First-principles data

Crystal & Space group & Method & Result \\
\hline
Li3NbS4 & I-42m & r2SCAN with independent particles and HSE06's gap & electronic permittivity by independent particles 4.92; Abbe number 10.8; spread of the onset of absorption between polarisations 0.00 eV; limiting solar efficiency of a film 500 nm thick 0.9 %; absorption coefficient at 589 nm 0.00 per μm \\
vacancy-ordered double perovskite Cs$_2$TeBr$_6$ & - & r2SCAN+rVV10 with independent particles and r2SCAN+rVV10's gap & electronic permittivity by independent particles 5.12; spread of the onset of absorption between polarisations 0.00 eV \\
Na3VS4 & I-43m & an independent-particle absorption spectrum (r2SCAN+rVV10, shifted to HSE06's gap) & electronic permittivity by independent particles 6.02; long-wave birefringence by independent particles 0.000; long-wave refractive index by independent particles 2.45; spread of the onset of absorption between polarisations 0.00 eV; calculated height of the onset of absorption above the band gap 0.00 eV \\
GaTeCl & #58 & r2SCAN+rVV10 with independent particles and HSE06's gap & electronic permittivity by independent particles 5.88; Abbe number 10.2; spread of the onset of absorption between polarisations 0.21 eV; limiting solar efficiency of a film 500 nm thick 2.8 %; absorption coefficient at 589 nm 0.00 per μm \\